Ti3SnC2 MAX phase(20-21) | r²SCAN | surface energy: 1.94 J/m²
orthorhombic SrZrSe3 (space group Pnma, #62) | HSE06+D3 | energy of formation: -1.89 eV per atom
tetragonal TaMo7 (space group P4/mmm, #123) | the Boltzmann equation for a metal (on r2SCAN's electron-phonon coupling, with PBEsol's spin-orbit correction) | mean free path of electrons at 300 K in r2SCAN, with any correction for spin-orbit coupling: 15.4 nm | phonon-limited resistivity at 300 K in r2SCAN, with any correction for spin-orbit coupling: 7.69 μΩ cm | resistivity at 300 K of a square wire 8 nm wide in r2SCAN, with any correction for spin-orbit coupling: 20.8 μΩ cm | Drude lifetime of the electrons at 300 K: 16.9 fs | ratio of the highest to the lowest resistivity by direction in r2SCAN, with any correction for spin-orbit coupling: 1.03 | phonon-limited resistivity at 300 K along the best direction in r2SCAN, with any correction for spin-orbit coupling: 7.62 μΩ cm
orthorhombic BaAgIn4 (space group Cmcm, #63), element: In | r2SCAN, harmonic | lowest optical phonon at Γ (negative if imaginary) by r2SCAN: 34 cm⁻¹ | highest phonon at Γ without the LO shift by r2SCAN: 156 cm⁻¹ | lowest phonon among the waves that double the cell (negative if imaginary) by r2SCAN: 7 cm⁻¹ | most imaginary phonon (negative, or 0 if there is none) by r2SCAN: 0 cm⁻¹ | top of the phonon spectrum by r2SCAN: 158 cm⁻¹ | mean phonon frequency by r2SCAN: 83 cm⁻¹
Cu2MgSiS4 (space group Pmn21) | HSE06 with independent particles, at long wavelengths | long-wave birefringence by independent particles on HSE06's bands: 0.047 | long-wave refractive index by independent particles on HSE06's bands: 2.31
Co2TiSi (space group Fm-3m) | r²SCAN | shear modulus: 117 GPa | Young's modulus: 299 GPa
orthorhombic Ca2SnO4 (space group Pbam, #55) | HSE | computed least direct gap: 4.57 eV | computed band gap with spin-orbit coupling: 4.50 eV [lab value: band gap 5.05 eV]
hexagonal AlZr3N2(10-12) (space group P6_3/mmc, #194) | r²SCAN | surface energy: 1.87 J/m²